At the B3LYP-D4/C-PCM level, the fourth transition state in the aqueous cleavage of the B-N bond of B(NH2)(OH)-NHB(NH2)2 (a cluster model of boron nitride) by HF (3 further explicit waters, etchant at 1 mol/L, associative path; at this point: B-N breaks) shows a B-N distance (bond to the leaving group) of 2.146 Å and a magnitude of the imaginary frequency of 258 cm-1. According to LDA on r2SCAN+rVV10 geometries, a Pca2_1 Hf0.5Zr0.5O2(111) ferroelectric capacitor with Rh(111) electrodes under short-circuit boundary conditions (6 cation planes thick, ordered alloy, fcc Rh strained to fit the film, abrupt single-domain model, polarization counted from cubic fluorite, with 1/2 O added for each outermost cation at its top interface, polarized away from the top interface) (remark: not checked against measurements; includes any change in the interface's reconstruction) has an energy change from the stoichiometric interface (relative to O2 at 0 K, uncorrected) of -2.08 eV per O added. At the r²SCAN level, an O atom (neighbours Ga at 1.91 Å (which has 4 O), In at 2.08 Å (4 O), In at 2.22 Å (5 O), In at 2.38 Å (6 O); 2.84 Å from the defect) at an O vacancy holding one H (charge +1; as H on metal; the missing O was bonded to 4 In; nearest metals In at 2.1 Å, In at 2.2 Å, In at 2.6 Å, In at 2.6 Å and In at 3.7 Å) in a-In–Ga–Zn–O with cation ratio In:Ga:Zn = 3:1:1 (remark: not checked against measurements; a learned potential made the glass; without the cell's charged background, about 0.2 eV higher per unit of positive charge; with the core hole its sign may differ) shows an initial-state O 1s binding-energy shift (relative to its element's mean in the defect-free film) of 0.83 eV and an initial-state O 1s binding-energy shift (relative to the same atom without the defect) of 0.39 eV. At the RPBE ΔSCF on r2SCAN+rVV10 geometries level, a C atom (bonded to 2 H and 2 C; 2.7 Å above the adsorbate-free surface's top heavy atom) of intact adsorbed BuSH on bare cubic TaN(100), distorted (coverage 0.65 per nm²) (remark: its lab check passed, but had no case like this; the thin slab distorts; the surface is metastable, as it has a lower form; the slab is probably too thin, so it may be 0.4 eV off; the hole is probably overscreened in this small cell) shows a core-level C 1s binding energy (from the Fermi level, calibrated to one measured line) of 286.02 eV. At the HSE06 level, interstitial C near the interface of nitrided SiO2 on 4H-SiC(11-20) (a-SiO2, distance to interface 2 = 5.3 Å, q = +2: bonds to 1 O + 1 Si, q = -1: bonds to 1 O + 2 Si) (remark: one site in one model; a metastable level; includes a wider rearrangement of the stack; this method missed its lab check) shows a transition level above valence band of 4H-SiC (+2/+1) of 0.45 eV, a transition level below conduction band of 4H-SiC (+2/+1) of 2.68 eV, a transition level above valence band of amorphous SiO2 (+2/+1) of 3.02 eV and a transition level below conduction band of amorphous SiO2 (+2/+1) of 4.45 eV. According to PBEsol, manganese cluster containing 3 atoms, supported on rhodium(111) (best structure from the search, no reaction with the substrate) (remark: the same calculation in r2SCAN+rVV10 missed its lab check) has a binding energy per atom against isolated adatoms (positive if bound) of 0.17 eV, an energy to detach one atom as an isolated adatom of 0.38 eV and a binding energy per atom against free atoms (positive if bound) of 4.16 eV. At the level of a mean-field microkinetic model on optB88-vdW//rev-vdW-DF2 (worse than guessing on published processes), Ni thermal ALD on Ni(111) with Ni(CH2CHCH2)2 as the precursor and H2O2 as the co-reactant (doses: 10 Pa for 2 s then 100 Pa for 10 s, with 5 s purges) (remark: this model missed its lab check; the model has no sink for the precursor's carbon, so any that stays limits growth; self-limited growth) shows a net Ni growth per cycle (200 °C) of 2.5 atoms/nm². According to r2SCAN on HSE06 geometries, a titanium substitutional on hafnium (Ti_Hf) in ferroelectric orthorhombic hafnium oxide (charge +1, spin 1/2, about C1 symmetry, nucleus: O with 3 Hf at 2.05 to 2.16 Å, 2.73 Å from the atom with the most spin) (remark: a lower, rearranged state exists; the electron may be partly the host's own) has a quadrupole coupling eQVzz/h of ¹⁷O of 0.81 MHz and a net spin on the atom (in its Voronoi cell) of 0.049 electrons. At the RPBE at r2SCAN's lattice level, a gallium–silicon defect pair (Ga_Hf–Si_Hf) in ordered Hf0.5Zr0.5O2 [Pc, No. 7] (orthorhombic (polar), alternately stacked (001) planes of Hf and Zr, defect charge -1, C1 point symmetry) shows a mean distance from Si to 4 O neighbours (for the defect's Si) of 1.676 Å. According to transition-state theory on rev-vdW-DF2//r2SCAN+rVV10, the etch step (*NH)2(*O)Si(OH) + HF(g) → (*NH)2SiF(OH) + *OH (HF breaking the Si-O back bond) on amorphous Si2N2O surface bearing 1.7 NH2 groups, 3.4 OH groups and 3.4 NH groups per square nanometer (attack on the 1.66 Å bond of the Si with pre-reaction bonds to O (1.62, 1.66 Å) and N (1.70, 1.73 Å), in a cell of 1.18 nm²) (remark: r2SCAN+rVV10 missed its lab check on barriers; a higher saddle may lie on the way; its edge-sharing tetrahedra may be unusually reactive; one patch of a glass that a learned potential made; one site of one small amorphous model; the surface is metastable, as it has a lower form) has a log10 of the rate of crossing the barrier in s⁻¹ (from the gas at 1 Torr, per free site, 250 °C) of -6.2, a log10 of the rate of crossing the barrier in s⁻¹ (from the gas at 1 Torr, per free site, 600 °C) of -2.6, a log10 of the rate constant of crossing the barrier in s⁻¹ (from the adsorbed state, 25 °C) of -17.0, a log10 of the rate constant of crossing the barrier in s⁻¹ (from the adsorbed state, 250 °C) of -4.1 and a log10 of the rate constant of crossing the barrier in s⁻¹ (from the adsorbed state, 600 °C) of 2.7. According to PBE0-D3(BJ)//ωB97X-D3(BJ), the gas-phase dissociation SeCl(OtBu) → Se(OtBu) + Cl (remark: not checked against measurements) has a bond dissociation energy at 0 K of 2.67 eV. At the r2SCAN+rVV10 with spin–orbit coupling level, a neighbouring pair of Cl_S substitutions in the same S sublayer of a free-standing 2H-MoS2 monolayer (remark: such values missed their lab check) shows a transition level above valence band (0/-1) of 2.04 eV, a transition level below conduction band (0/-1) of -0.32 eV and a transition level relative to the vacuum level (0/-1) of -4.08 eV. At the r²SCAN level, diffusion of the La_Sc-V_Sc complex in cubic scandium oxide [Ia-3, No. 206] (path: the lowest for long-range travel, charge -3) (remark: a rival form or path lies close; not checked against measurements) shows a migration barrier at a hydrostatic volume change of -1.5% of 2.671 eV, a migration barrier at a hydrostatic volume change of +1.5% of 2.803 eV, a migration barrier at -2% biaxial strain in the (001) plane in the most favourable orientation of 2.677 eV, a migration barrier at -1% strain under uniaxial stress along [110] in the most favourable orientation of 2.771 eV and a migration barrier at +1% strain under uniaxial stress along [110] in the most favourable orientation of 2.716 eV. According to rev-vdW-DF2, the reaction Ru(dmbd)(CO)3* → Ru(CO)3* + dmbd* on Al-terminated RuAl(100) precovered with 14.9 Al per nm² (1.61 nm² cell, dmbd: 2,3-dimethylbutadiene) (remark: this method missed its lab check on clean surfaces' barriers; the surface itself rearranges; an adsorbed state may be short-lived; the barrier may be far too high, as the path may not begin at the reactant's lowest pose; the layer is metastable; only an estimate, as no saddle converged; further bonds break past the saddle) has an activation barrier from the adsorbed reactant of 1.38 eV. At the r2SCAN molecular dynamics level, the recoil ejection of H from the surface of clean Si(100)-p(2×2) buckled-dimer surface after addition of 0.8 HCl per nm² (single recoil event of 3.683 eV, H knocked outward at 0° to the surface normal, starting 0.49 Å below the highest atom, 1 H-Si bond to the substrate, 1.18 nm² supercell at 0 K) shows a rise of the H (at 2.14 fs) of 0.53 Å, a rise of the H (at 4.97 fs) of 1.05 Å, a rise of the H (at 9.22 fs) of 1.56 Å and a rise of the H (at 15.28 fs) of 2.05 Å. At the PBEsol level, the band of the Ge-H stretch of GeH bonded to three Ge (one mode per cell) beside the reacting site before the step SiH4(g) → SiH3* + H* (at two bonded surface atoms (bare Ge and bare Ge)) on (110)-oriented germanium with hydrogen surface termination outside the reaction site (cell area 1.4 nm²) (remark: not checked against measurements) shows an infrared intensity (per cell, field normal to the surface) of 14 km/mol.